Crystal & Space group & System & Theory & Remark & Result \\
\hline
AlN & P63mc & ordered alloy with Sc on 1 of 4 Al sites, wurtzite structure, neutral Al3ScN4 cell of symmetry P3m1, Sc fills whole (0001) planes, in shear on (10-10) along [-12-10], other stresses relaxed & r²SCAN & - & τ_true at shear strain γ = 21% 13.9 GPa; τ_true at shear strain γ = 22.8% 13.6 GPa; τ_true at shear strain γ = 24.5% 13.0 GPa \\
TaN & P-6m2 & WC-type structure, in shear on (0001) along [2-1-10], other stresses relaxed & r²SCAN & - & τ_true at shear strain γ = 1.4% 3.51 GPa; τ_true at shear strain γ = 3.5% 8.72 GPa; τ_true at shear strain γ = 7% 17.0 GPa; τ_true at shear strain γ = 10.5% 24.4 GPa; τ_true at shear strain γ = 14% 30.7 GPa \\
GaAs & #216 & ordered alloy formed by replacing 1 out of every 4 Ga atoms with Al, neutral Ga3AlAs4 cell of symmetry P-43m, in shear on (111) along [11-2], other stresses relaxed & r²SCAN & - & τ_true at shear strain γ = 1.4% 0.51 GPa; τ_true at shear strain γ = 3.5% 1.25 GPa; τ_true at shear strain γ = 7% 2.39 GPa; τ_true at shear strain γ = 10.5% 3.36 GPa; τ_true at shear strain γ = 14% 4.19 GPa; τ_true at shear strain γ = 17.5% 4.87 GPa \\
Si & #227 & ordered alloy formed by replacing 1 out of every 32 Si atoms with Ge, neutral Si31Ge cell of symmetry I-43m, in shear on (111) along [11-2], other stresses relaxed & RPBE & - & τ_true at shear strain γ = 21% 7.17 GPa; τ_true at shear strain γ = 24.5% 7.46 GPa; τ_true at shear strain γ = 28% 7.62 GPa; τ_true at shear strain γ = 31.5% 7.70 GPa; τ_true at shear strain γ = 35% 7.52 GPa \\
cubic RuAl & #221 & in shear on (001) along [100], other stresses relaxed & PBEsol & past the first instability in r2SCAN & τ_true at shear strain γ = 17.5% 19.7 GPa; τ_true at shear strain γ = 21% 21.7 GPa; τ_true at shear strain γ = 24.5% 23.0 GPa; τ_true at shear strain γ = 28% 23.5 GPa; τ_true at shear strain γ = 28.9% 23.5 GPa; τ_true at shear strain γ = 29.8% 23.5 GPa \\
cubic Ge & #227 & in shear on (001) along [110], other stresses relaxed & RPBE & - & τ_true at shear strain γ = 21% 8.30 GPa; τ_true at shear strain γ = 24.5% 8.80 GPa; τ_true at shear strain γ = 28% 8.64 GPa; τ_true at shear strain γ = 31.5% 7.76 GPa \\
GaN & P63mc & wurtzite structure, under a constant hydrostatic pressure of 4 GPa, in shear on (0001) along [1-100], other stresses relaxed, stress and strain counted from the hydrostatic state & r²SCAN & - & τ_true at shear strain γ = 1.4% 1.34 GPa; τ_true at shear strain γ = 3.5% 3.36 GPa; τ_true at shear strain γ = 7% 6.65 GPa; τ_true at shear strain γ = 10.5% 9.75 GPa; τ_true at shear strain γ = 14% 12.6 GPa; τ_true at shear strain γ = 17.5% 15.0 GPa \\
cubic W & #229 & in shear on (110) along [1-10], other stresses relaxed & PBEsol & - & τ_true at shear strain γ = 17.5% 19.4 GPa; τ_true at shear strain γ = 19.2% 18.9 GPa; τ_true at shear strain γ = 21% 17.8 GPa \\